- InGeTe in R$\bar{3}$m, No. 166, on the lattice of InSnTe: HSE06 hybrid DFT N(E) within ~0.2 eV of E$_{F}$ 0.049 states/eV per atom
- Ra$_{3}$Sr$_{3}$S$_{5}$O in Cm, No. 8: r2SCAN meta-GGA average ε$_{∞}$ 4.318, n$_{∞}$ (orientational average) 2.078
- ordered AlP$_{0.25}$As$_{0.75}$ in P$\bar{4}$m2, No. 115: r2SCAN meta-GGA average electron effective mass 0.31 m₀
- Lu$_{3}$HfPd$_{4}$ in Cm, No. 8, +1.6% uniaxial strain along [001], other dimensions held: r2SCAN meta-GGA N(E) within ~0.2 eV of E$_{F}$ 0.555 states/eV per atom, strain energy 2.675 meV per atom, uniaxial tensile stress (negative in compression) 2.535 GPa
- VIr in Cmcm, No. 63: DFT (PBEsol) N(E) within ~0.2 eV of E$_{F}$ 0.605 states/eV per atom
- SrHfP$_{2}$O$_{8}$ in P$\bar{3}$m1, No. 164: HSE06 hybrid DFT calculated direct band gap 6.086 eV
- GaBNP in Pmc2$_{1}$, No. 26: HSE06 hybrid DFT calculated direct band gap 1.514 eV
- Ba$_{2}$SrSeO$_{6}$ in Fm$\bar{3}$m, No. 225: r2SCAN meta-GGA calculated band gap 3.32 eV
- Ag5Sn in R32: AM05 N(E) within ~0.4 eV of E$_{F}$ 0.268 states/eV per atom
- Pb$_{4}$S$_{2}$SeTe in Cm, No. 8: MACE-MPA-0 (machine-learned potential) (remark: doubtful: it relaxed to a cell whose proportions differ from the given one's by over 8%) wavenumber of the lowest-lying optical phonon at the Brillouin zone centre (negative if imaginary) 20.89 cm⁻¹
- SrClBr in R$\bar{3}$m, No. 166, -0.5% biaxial strain in the (11-20) plane: DFT (PBEsol) static dielectric constant κ 8.1
- CdZnSn$_{2}$O$_{6}$ in R3, No. 146: r2SCAN meta-GGA wavenumber of the lowest-lying optical phonon at the Brillouin zone centre (negative if imaginary) 113.1 cm⁻¹
- monoclinic AlNbO4 in C2/m: HSE06 hybrid DFT calculated band gap 5.12 eV
- Zr$_{3}$VC$_{2}$N$_{2}$ in R$\bar{3}$m, No. 166: r2SCAN meta-GGA (remark: not the ground state; doubtful) enthalpy of formation -1.25 eV per atom
- NbCoRuSi$_{2}$ in I$\bar{4}$m2, No. 119: r²SCAN+rVV10 N(E) within ~0.2 eV of E$_{F}$ 0.531 states/eV per atom
- CsKH$_{2}$I$_{4}$ in I422, No. 97, at 2 GPa: SCAN calculated direct band gap 4.156 eV